{"compound": "the reaction CH3OH* → CH3* + OH* on Ru(0001) precovered with 5.9 O per nm²", "system": "1.02 nm² cell", "method": "harmonic transition-state theory on r2SCAN+rVV10//rev-vdW-DF2", "remark": "the same calculation in rev-vdW-DF2 missed its lab check on clean surfaces' barriers", "log₁₀ of the forward rate constant k_f (s⁻¹) at 200 °C": -8.0, "log₁₀ of the forward rate constant k_f (s⁻¹) at 300 °C": -4.3, "log₁₀ of the forward rate constant k_f (s⁻¹) at 400 °C": -1.7, "common logarithm of the rate constant of the back reaction in s⁻¹ per site, at 300 °C and unit coverages": -5.0, "log10(s_r) at 300 °C, with s_r the reactive sticking coefficient without blocking by the layer": -10.9}
{"compound": "N2H4* dissociation to 2 NH2* on Mo(110) with 2.3 ethylcyclopentadienyl (EtCp) per nm²", "system": "1.75 nm² cell", "method": "harmonic transition-state theory on RPBE//rev-vdW-DF2", "log₁₀ of the forward rate constant k_f (s⁻¹) at 200 °C": 5.8, "log₁₀ of the forward rate constant k_f (s⁻¹) at 300 °C": 7.1, "log₁₀ of the forward rate constant k_f (s⁻¹) at 400 °C": 8.1, "common logarithm of the rate constant of the back reaction in s⁻¹ per site, at 300 °C and unit coverages": -11.7}
{"compound": "the reaction IrCp(CO)2* + H* → Ir(CO)2* + CpH* on Ir(211) precovered with 5.5 H per nm²", "system": "1.82 nm² cell", "method": "harmonic transition-state theory on rev-vdW-DF2", "remark": "this method missed its lab check on clean surfaces' barriers; an adsorbate's ring lies on the surface, and has nearly left its metal; the barrier may be too low, as DFT didn't follow the whole path; only an estimate, as no saddle converged; may be too fast, as any rise to the separated fragments isn't counted", "log10 of the forward reaction rate per site in s⁻¹ at unit coverages and 200 °C": 3.0, "log10 of the forward reaction rate per site in s⁻¹ at unit coverages and 300 °C": 4.9, "log10 of the forward reaction rate per site in s⁻¹ at unit coverages and 400 °C": 6.2}
{"compound": "cleavage of HI* to H* + I* on Rh(111) with a preadsorbed F adlayer of areal density 11.9 nm⁻²", "system": "1.01 nm² cell", "method": "harmonic transition-state theory on optB88-vdW//rev-vdW-DF2", "remark": "the same calculation in rev-vdW-DF2 missed its lab check on clean surfaces' barriers; an adsorbed state may be short-lived; no saddle, as the path falls straight to the products", "log₁₀ of the forward rate constant k_f (s⁻¹) at 200 °C": 11.0, "log₁₀ of the forward rate constant k_f (s⁻¹) at 300 °C": 11.2, "log₁₀ of the forward rate constant k_f (s⁻¹) at 400 °C": 11.3}